Computed values

Formula & Symmetry & Functional & Result \\
\hline
NaMgBSe$_3$ & Pnma, No. 62 & HSEsol & E$_f$ -0.79 eV/atom \\
MgO2 & Pa-3 & DFT-r2SCAN & net magnetization 0.00 Bohr magnetons per atom \\